We ran B3LYP-D4/C-PCM on the second transition state in the aqueous cleavage of the Al-N bond of Al(OH)2(H2O)-NHAl(OH)2(H2O) (a cluster model of AlN) by HO2⁻ (keeping its O-O bond) (3 further explicit waters, etchant at 1 mol/L, a path on which the metal first binds the new group; at this point: Al-N breaks) and found that its distance between the central Al and the leaving N is 3.057 angstrom and its abs(ν_imag) is 102 cm^-1.
When the gas-phase reaction Ta(NEtMe)5 → Ta(NEtMe)4 + NEtMe is calculated with PBE0-D3(BJ) (remark: not checked against measurements), the reaction enthalpy for bond cleavage at 298 K is 260.8 kJ mol⁻¹ and the reaction entropy at a temperature of 298 K and a pressure of 1 bar is 245 J/(mol K).
When P on Ge's site next to a vacancy of Si in zinc-blende SiGe (F-43m) (an ordered alloy, charge 0, spin 1/2, about Cs symmetry, nucleus: Ge with 3 Si at 2.41 to 2.50 Å, 3.64 Å from the atom with the most spin, mean of 2 alike) is calculated with HSE (remark: rough, as it's sensitive to the k-mesh; the isotropic part lacks core polarization), the isotropic hyperfine coupling A_iso of the ⁷³Ge nucleus is -24.9 MHz and the ⁷³Ge anisotropic hf coupling A_aniso (A∥ = A_iso + 2A_aniso) is -1.33 MHz.
We ran transition-state theory on optB88-vdW//r2SCAN+rVV10 on the reaction Si-H* + RuCpEt(CO)2 → Si-Et* + RuH(C5H5)(CO)2 (RuCpEt(CO)2 = dicarbonyl(cyclopentadienyl)(ethyl)ruthenium) on Si(100)-(2×1), with one H on each dimer atom (1.18 nm² cell, gas at 10 Pa) (remark: r2SCAN+rVV10 missed its lab check on sticking probabilities; a lower path may exist; with estimated vibrations) and found that its log10 of the net rate per site in s⁻¹ at 150 °C, ignoring competing reactions is -17.6, its log10 of the net rate per site in s⁻¹ at 250 °C, ignoring competing reactions is -14.4, its log10 of the net rate per site in s⁻¹ at 350 °C, ignoring competing reactions is -12.2 and its log10 of the net rate per site in s⁻¹ at 450 °C, ignoring competing reactions is -10.6.
When the reaction CCCHCHCHCHCHO* + O* → CCCHCHCHCHCO* + OH* on Cu(111) is calculated with rev-vdW-DF2, the r(C···H) of the scissile bond in the transition structure is 1.46 angstrom, the H–O distance in the transition state, forming bond is 1.20 angstrom, the absolute value of the transition-state imaginary frequency, frozen slab is 1361 cm^-1, the Bader charge on the adsorbate in the transition state (net) is -1.91 e and the ZPE difference between transition state and initial state is -0.17 eV.
When the intermediate in the aqueous cleavage of the Si-N bond of Si(OSiH3)2(OH)-NHSiH3 (a cluster model of silicon oxynitride) by acid hydrolysis with H3O⁺ (3 further explicit waters, etchant at 1 mol/L, associative path; at this point: adduct) is calculated with ωB97M-V/SMD//B3LYP-D4, the Wiberg index of the scissile Si–N bond to the leaving group is 0.44, the partial charge on the central Si from IAO population analysis is 1.86 e and the IAO-derived partial atomic charge on the N being displaced is -0.93 e.
When monoclinic Hf0.5Zr0.5O2, space group P21/c (epitaxially strained to the (011) plane of the polar phase at +1% biaxial strain, in its own lowest-energy orientation, single Hf16Zr16O64 SQS) is calculated with r2SCAN+rVV10, the mass density is 8.038 g/cm3 and the effective polar phonon frequency is 332 cm^-1.
When an O atom (bonded to 3 In and 1 Ga at 1.92 to 2.47 Å) in amorphous In-Ga-Zn oxide (In:Ga:Zn = 2:1:1) (defect-free, quenched sample 7) is calculated with r²SCAN (remark: such values missed their lab check; a learned potential made the glass), the ¹⁷O QCC (C_Q) is -2.52 MHz and the electric-field-gradient (EFG) asymmetry η is 0.83.
We ran r2SCAN on HSE06 geometries on the complex formed by interstitial fluorine and fluorine replacing oxygen in cubic indium oxide (charge +1, spin 1/2, about C1 symmetry, nucleus: In with 5 O at 2.10 to 2.23 Å and 1 F at 2.16 Å, 2.23 Å from the atom with the most spin) and found that its e²Qq/h of ¹¹⁵In is 230 MHz and its Voronoi atomic spin population ρ is 0.001 electrons.
We ran PBE0-D3(BJ)//ωB97X-D3(BJ) on gaseous GaH(OiPr) (name: hydrido(isopropoxo)gallium) (remark: not checked against measurements) and found that its IP_vert is 7.79 eV, its first adiabatic ionization energy is 6.81 eV, its vertical electron affinity (VEA) is 0.89 eV, its EA_ad is 1.49 eV and its anion vertical electron detachment energy (VEDE) is 1.88 eV.
When the reaction Ti(HI)(NH)I* → Ti(NH)I* + HI* on N/Ti-terminated TiN(100) is calculated with r2SCAN+rVV10//rev-vdW-DF2 (remark: this method puts whole depositions too far uphill), the ΔEr (each adsorbed species calculated separately) is 0.22 eV.
When the complex formed by interstitial hydrogen and carbon replacing oxygen in sapphire (alumina) (charge -1, C1 symmetry, local vibrational mode: the highest of 4, mainly a stretch of C-H) is calculated with HSE06 at r2SCAN's lattice, the harmonic wavenumber ν̃ is 3211 cm^-1.
We ran r²SCAN on an O atom (bonded to 2 Ga and 1 Zn; 3.08 Å from the defect) at an O vacancy holding one H (charge -1; as H on metal; the missing O was bonded to 2 In and 2 Zn; nearest metals In at 1.7 Å, Zn at 1.8 Å, In at 2.1 Å, Zn at 2.3 Å and Ga at 3.4 Å) in InGaZnO4 in a low-density amorphous state at 5.24 g/cm³ (remark: not checked against measurements; a learned potential made the glass; it may ionize in a larger cell; metals trap two of the electrons, and in HSE06 such forms are almost never as stable as charge +1; without the cell's charged background, about 0.2 eV higher per unit of positive charge; with the core hole its sign may differ) and found that its initial-state ΔBE(O 1s) vs. the O mean in the defect-free film is -0.03 eV and its O 1s BE shift (initial state only, same atom, defective minus pristine) is -0.05 eV.
When monoclinic Hf0.5Zr0.5O2 (P21/c) alloyed with Ti at 6.25% of the metal sites (epitaxially strained to the (001) plane of the polar phase at 0% biaxial strain, in its own lowest-energy orientation, single Hf15Zr15Ti2O64 SQS) is calculated with r²SCAN (remark: not checked against measurements), the pseudocubic lattice parameter, shortest axis is 5.031 angstrom, the intermediate pseudocubic lattice parameter is 5.265 angstrom and the maximum pseudocubic lattice parameter is 5.275 angstrom.
When the gas-phase dissociative ionization e⁻ + TaCl2I → TaCl2 + I⁺ + 2 e⁻ is calculated with PBE0-D3(BJ)//ωB97X-D3(BJ) (remark: not checked against measurements; includes a large, rough spin-orbit shift; a ground state's spin is unsure), the thermodynamic threshold energy at 0 K is 13.70 eV.
When a Ga atom (neighbours O at 1.81, 1.86 and 1.88 Å; H at 1.60 Å; nearest metal Zn at 3.06 Å; 1.6 Å from the defect) at an O vacancy holding one H (charge +1; as H on metal; the missing O was bonded to 2 In, 1 Ga and 1 Zn; nearest metals Ga at 1.8 Å, In at 2.1 Å, Zn at 2.5 Å, In at 2.5 Å and In at 3.6 Å) in amorphous InGaZnO_x (In/Ga/Zn molar ratio 2/3/1) is calculated with r2SCAN ΔSCF (remark: not checked against measurements; a learned potential made the glass; without the cell's charged background, about 0.2 eV higher per unit of positive charge), the XPS chemical shift ΔEb of the Ga 2p level relative to its mean in the defect-free film is 0.08 eV.
We ran r2SCAN+rVV10 on the reaction Ru(tmm)(CO)3 → C7H5O3Ru* + H* (by C-H scission; Ru(tmm)(CO)3 = tricarbonyl(trimethylenemethane)ruthenium) at a full inhibitor layer of acetylacetone (enol) (bound by Hacac → C5H7O2* + ½ H2; 2.7 per nm²), less one molecule per cell, on pristine Co(0001) (surface cell area 1.47 nm²) (remark: not checked against measurements; an unconfirmed saddle; the inhibitors move aside, over an unknown barrier) and found that its ΔE‡ relative to the separated reactants is -1.37 eV, its activation energy from the adsorbed state is 0.68 eV and its ΔETS = ETS(with inhibitor) − ETS(without inhibitor), best site on each surface is 1.02 eV.
When the complex formed by an aluminum vacancy and magnesium replacing aluminum in w-aluminum nitride (most favourable atomic arrangement for each defect charge) is calculated with r²SCAN (remark: the spin is unsure; its two charges lie on unlike sites or axes; not checked against measurements), the E(1-/0) - E_VBM is 0.85 eV, the pressure coefficient of the energy separation from the VBM up to the (0/-1) level is -11 meV/GPa and the d[EC − ε(0/-1)]/dP is 53 meV/GPa.
When wurtzite ZnO alloyed with Be at 8.33% of the cation sites (cell and ions relaxed to zero stress, single Zn44Be4O48 SQS cell) is calculated with GGA-PBEsol (remark: the same calculation in r2SCAN+rVV10 missed its lab check), the in-plane optical dielectric constant (perpendicular to c) is 4.83 and the out-of-plane optical dielectric constant (parallel to c) is 4.92.
We ran HSE on the complex formed by an oxygen vacancy and aluminum replacing titanium in anatase (titanium dioxide) (most favourable atomic arrangement for each defect charge) (remark: the supercell may bias an open shell's anisotropy; it may have changed its form; not checked against measurements) and found that its formation energy change ΔE_form at the VBM for defect charge +2 and a -1.5% hydrostatic change in cell volume is 114 meV and its formation energy at -2% (001) biaxial strain relative to the unstrained crystal, charge state +2, Fermi level at the valence band maximum is -123 meV.
We ran r²SCAN on an N dangling bond (backed by two Si) near the interface of SiO2 on Si3N4 (model 2) (distance from interface 2 into the amorphous Si3N4: 2.7 Å) (remark: one site in one model; shallow levels aren't counted; the defect moves or rebonds away from this site; probably a metastable form) and found that its q for E_VBM ≤ EF ≤ E_CBM in a-Si3N4 is -1 e.
We ran HSE on interstitial molybdenum in sphalerite zinc selenide (remark: a lower state may be missing; this method missed its lab check on levels) and found that its FWHM at 300 K of the luminescence from hole capture by a centre of charge +1 is 0.30 eV.
When the reaction CH3CC* + O* → CH2CC* + OH* on W(110) is calculated with harmonic transition-state theory on r2SCAN+rVV10//rev-vdW-DF2 (remark: the same calculation in rev-vdW-DF2 missed its lab check on barriers), the log10 k_fwd (s⁻¹ per site, unit coverages) at 200 °C is -5.6, the log10 k_fwd (s⁻¹ per site, unit coverages) at 300 °C is -2.4, the log10 k_fwd (s⁻¹ per site, unit coverages) at 400 °C is -0.2 and the log10 kb (s⁻¹ per site, unit coverages) at 300 °C is 10.2.
We ran scalar-relativistic MP2 on a free pair of neutral scandium and krypton atoms (lowest state found, E(AB) − E(A) − E(B)) (remark: not checked against measurements) and found that its potential energy of interaction with the atoms 2.6 Å apart is 0.609 eV, its potential energy of interaction with the atoms 2.8 Å apart is 0.379 eV, its potential energy of interaction with the atoms 3 Å apart is 0.243 eV, its potential energy of interaction with the atoms 3.25 Å apart is 0.135 eV and its potential energy of interaction with the atoms 3.5 Å apart is 0.066 eV.